{"compound": "BaMg3(CO3)4", "space_group": "R32, No. 155", "system": "at a temperature of 300 K", "method": "DFT (r2SCAN)", "cubic force at classical thermal amplitudes (% of harmonic)": 13, "percentage contribution of four-phonon processes to the scattering of heat-carrying phonons": 27, "percentage of κ_lat carried by phonon coherences": 20}
{"compound": "La2P3N7", "space_group": "C2/c, No. 15", "system": "at a temperature of 300 K", "method": "DFT (r2SCAN)", "cubic force at classical thermal amplitudes (% of harmonic)": 12, "percentage contribution of four-phonon processes to the scattering of heat-carrying phonons": 3, "percentage of κ_lat carried by phonon coherences": 3}